Calculated properties

Compound  Space group  System  Functional  Remark  Result  experiment
Cu6Y6Te2Se  P-62m  -  DFT-PBEsol  -  average volume per atom 21.8 A^3/atom  -
AgCuFe2O4  P-6m2  Au substituting for Ag, 1 in 4  DFT (r2SCAN)  -  substitution energy 0.10 eV  -
NbTaCl6Br2  C2  -  DFT (LDA)  -  Voigt–Reuss–Hill shear modulus 14.19 GPa; Young's modulus (Voigt–Reuss–Hill average) 37.27 GPa; ω_max(Γ) of the simulation cell 392.9 cm-1; E_mix (ref. NbCl3Br and TaCl3Br, both C2/m) -1.866 meV per atom; Voigt-Reuss-Hill Poisson ratio ν_VRH 0.313  -
ZnYCsSe3  Cmcm  Sb atom occupying a Se lattice site (4-fold site), 1 of 18 replaced  DFT (r2SCAN)  -  theoretical largest energy gap near the Fermi level 2.259 eV; theoretical highest occupied to lowest unoccupied eigenvalue gap 0.000 eV  undoped ZnYCsSe3 (orthorhombic, Cmcm): band gap 2.29 eV (single crystal, (001) face)
GaPt2Y  -  film, in (10-10) orientation,, roughly 11 angstroms thick, using the ordered phase's crystallographic axes, outermost platinum atoms replaced by gold  hybrid DFT (HSE06)  -  theoretical band gap Eg 0.00 eV  -
Co2Sc2Si  P-1  neutral Co vacancy defect, 30-atom host supercell  DFT (r2SCAN)  -  average outward displacement of the defect's nearest neighbors 0.058 Å; largest host-atom relaxation distance 0.103 Å  -
CdMgSn2Pb2Se6  C2  -  mBEEF  doubtful: it includes the strain energy of another functional's geometry  E_mix (ref. PbSnCdSe3 and PbSnMgSe3, both Imm2) -2.111 meV per atom  -
Cu10NiCo3  C2  -  DFT (r2SCAN)  -  near-Fermi-level density of states (DOS, window half-width ≈ 0.4 eV) 0.524 states/eV per atom; spin polarisation of the electronic states near the Fermi level -38.26 %; largest atomic spin magnetic moment 1.903 μ_B; E_mix (ref. Co2Cu5 and Ni2Cu5, both Immm) -5.435 meV per atom  -
Hf3ZrC2N2  C2/m  neutral C vacancy, 32-atom cell  DFT (r2SCAN)  -  average outward displacement of the defect's nearest neighbors 0.083 Å; largest host-atom relaxation distance 0.102 Å  -
Cd2Mg2Se3Te  C2  -  hybrid DFT (HSE06)  -  theoretical largest energy gap near the Fermi level 2.358 eV; theoretical highest occupied to lowest unoccupied eigenvalue gap 2.358 eV  -
Hf3Si2  P4/mbm  Cd atom occupying a Hf lattice site (4-fold site), 16.7% Cd-doped  optPBE-vdW  -  near-Fermi-level density of states (DOS, window half-width ≈ 0.4 eV) 0.432 states/eV per atom  -
TlCsO2  R-3m  (11-20) slab, slab thickness = 3.5 Å  MVS  -  electron affinity (EA) 1.78 eV  -